[r²SCAN ΔSCF on r²SCAN+rVV10 geometries] O(2×2)/Ru(0001) surface with hcp-site O at 1/4 ML coverage, Mg atom (bonded to 6 C, and to O of the surface) of intact adsorbed MgCp2, adsorbate coverage of 0.99 per nm² (remark: its lab check passed, but had no case like this; partly dissociated, with a bond stretched by over 18%; its calibration, in a metal, may not carry over): BE(Mg 2p3/2) relative to the Fermi edge with single-line experimental calibration = 50.65 eV
[r²SCAN with semicore states] a-InGaZnO4 obtained at a quenching rate of 270 K ps⁻¹, O atom (bonded to 3 In and 1 Ga at 1.89 to 2.35 Å), non-defective cell, melt-quench realization 1 (remark: such values missed their lab check; a learned potential made the glass): NQCC C_Q for ¹⁷O = 1.94 MHz
[r²SCAN+rVV10] bare W(110), bis(ethylcyclopentadienyl)ruthenium adsorbed on a full inhibitor layer of ethanol (bound by EtOH → C2H5O* + ½ H2; 6.7 per nm²), less one molecule per cell,, 1.48 nm² cell (remark: not checked against measurements; the reference layer relaxed to a lower form): energy change on adsorption of the intact molecule (negative if bound) = -0.61 eV
[LC-ωPBE-D3(BJ)/SMD//B3LYP-D4 with no outer waters] [Cu(H2O)6]²⁺ + C2H2O2S²⁻ = [Cu(C2H2O2S)(H2O)3] + 3 H2O (aqueous), ligand, in any protonation state: thioglycolate (remark: the same calculation in ωB97M-V/SMD missed its lab check; the method's mean absolute error on like measurements is 8.8 log units): binding constant expressed as log10 K at 25 °C = 36.8
[r2SCAN meta-GGA] Ti in P63/mmc, Mg on Ti's site at the I2 stacking fault on (0001) (remark: this method probably overstates the magnetism): m_Mg at the fault-plane nearest site = 0.00 μB
[r²SCAN+rVV10] free-standing ZrO2 slab (parent phase: cubic Fm-3m, orientation: (110), cation layers: 3), bare slab, symmetry preserved (remark: not checked against measurements): parent bulk phase energy with the monoclinic (P21/c) bulk set to zero = 138.1 meV per cation
[RPBE on r²SCAN+rVV10 geometries] single In atom on freestanding pristine monolayer 1T-SnS2 (remark: the same calculation in r2SCAN+rVV10 missed its lab check; may not be converged): energy at the penetration transition state, referenced to the free atom = 1.39 eV
[r²SCAN+rVV10] AlN(0001), with three F for every four top Al atoms, etch step *AlF + *N + HF(g) + H2O(g) → *AlF-F + *N-H + H2O(g) (HF splitting its H-F bond over AlF and N, with H2O as the proton's relay), reactant geometry around one N of the site: r(N-Al) = 1.91, 1.93, 1.94, 1.95 Å, in-plane cell area 1.00 nm² (remark: not checked against measurements; a higher saddle may lie on the way; a lower path may exist; other bonds change too; the polar slab has an unscreened field; the product isn't quite the equation's; the saddle covers only a later part of the step; the saddle covers only part of the step): reverse barrier from the adsorbed products = 1.84 eV